Within r²SCAN, La_Au in Au (No. 225) is found to have a Bader charge on La of 1.64 e, a μ(La) of 0 Bohr magnetons, a V_rel of 17.2 Å³ and a shortest La-Au interatomic distance of 3.03 Å.
Within r²SCAN, substitutional La on the Ni site in amorphous Ni60Nb40 (site-averaged) (remark: a learned potential made the glass) is found to have a Bader charge of La of 0.78 e, a Bader atomic volume of La of 19.0 Å³, a La magmom of 0 Bohr magnetons and a nearest-neighbour distance from La of 2.51 Å.
Within r²SCAN, substitutional La on the Ni site in amorphous Ni55W45 (site-averaged) (remark: a learned potential made the glass) is found to have a Bader charge of La of 0.86 e, a Bader atomic volume of La of 17.1 Å³, a La magmom of 0 Bohr magnetons and a nearest-neighbour distance from La of 2.40 Å.
Within r²SCAN, substitutional La on the Zr site in amorphous Ru50Zr50 (site-averaged) (remark: a learned potential made the glass) is found to have a Bader charge of La of 1.04 e, a Bader atomic volume of La of 19.8 Å³, a La magmom of 0 Bohr magnetons and a nearest-neighbour distance from La of 2.55 Å.
Within r²SCAN, vacancy-mediated migration of La in Re (No. 194) (substitutional on the Re site, paired with V_Re) is found to have a Q_Bader(La), lowest-energy state of 0.84 e, a magnetic moment of La in the lowest-energy state of 0 Bohr magnetons, a relaxation volume in the lowest-energy state of 5.0 Å³ and a shortest La-Re distance in the lowest-energy state of 2.62 Å.
La on Ta's site in Ta4N5 (I4/m) was studied in r²SCAN, where its Bader charge on La equals 1.60 e, its μ(La) equals 0 Bohr magnetons, its V_rel equals 15.3 Å³ and its shortest La-N interatomic distance equals 2.32 Å.
La on Ti's site in Ti3SiC2 (P63/mmc) (the lowest of the inequivalent sites) was studied in r²SCAN, where its Bader charge on La equals 1.38 e, its μ(La) equals 0 Bohr magnetons, its V_rel equals 15.6 Å³, its shortest La-C interatomic distance equals 2.60 Å, its shortest La-Si interatomic distance equals 2.99 Å and its shortest La-Ti interatomic distance equals 3.23 Å.